We ran EAM (force field) on Ti5Mo4Ni in P4/mmm and found that its Voigt–Reuss–Hill shear modulus is 75.09 GPa, its E_Hill is 195.0 GPa, its elastic stiffness c11 is 242.1 GPa, its elastic stiffness c12 is 126.0 GPa, its elastic stiffness c13 is 125.6 GPa and its elastic stiffness c33 is 214.0 GPa.

We ran TM on Ba2SrAl2SnO9 in P-3m1, No. 164 ((0001) biaxial strain, ε = +2.25%) (remark: doubtful: the average over energy may be far from the value at the Fermi level itself, and can even change the other way) and found that its DOS within ~0.4 eV of E_F is 0.685 states/eV per atom.

When Sc3Co2Al4 in P-6, No. 174 (spin-polarized, FM) is calculated with PBEsol, the atomic volume is 16.1 Å3/atom.

We ran r²SCAN on Sc6AsP2Sb3 in C2/m, No. 12 ((010) biaxial strain, ε = -0.5%) and found that its cell parameter a is 6.792 angstrom, its b is 11.86 angstrom, its cell length c is 6.949 angstrom, its crystal density is 4.844 g/cm³, its mean distance to the closest neighbouring atom is 2.742 angstrom and its shortest P–X distance (X in the first shell) is 2.686 angstrom.

When SnV2S5Te in P3m1, No. 156 (+1.5% equibiaxial strain in (0001), other strain components zero) is calculated with HSE06+D3(BJ), the calculated band gap is 0.00 eV.

We ran PBEsol on Pb3SiO in Pm-3m and found that its DOS within ~0.2 eV of E_F is 0.223 states/eV per atom.

We ran PBEsol on YV4Cu3O12 in Im-3, No. 204 (remark: doubtful) and found that its Voigt–Reuss–Hill shear modulus is 118.3 GPa, its E_Hill is 305.6 GPa, its elastic stiffness c11 is 442.0 GPa, its elastic stiffness c12 is 145.9 GPa, its elastic stiffness c44 is 101.7 GPa and its ν_H is 0.292.

When TaW3Se8 in Pmm2 is calculated with r2SCAN+D3(BJ), the atomic volume is 20.9 Å3/atom.

We ran GW (G0W0 from r2SCAN) on Be2Zn5S7 in R3m (+3% biaxial strain in the (0001) plane, other dimensions held) and found that its calculated band gap is 3.78 eV.

When Sc2RePt3Si4 in P-4m2 is calculated with LDA, the ΔE_f is -0.89 eV/atom.

We ran HISS on RhPdAs in P4/nmm, No. 129 and found that its calculated band gap is 0.00 eV.

When Ti4N3 in I4/mmm, No. 139 (5 GPa) is calculated with r²SCAN, the dilatation ΔV/V is -1.948 %.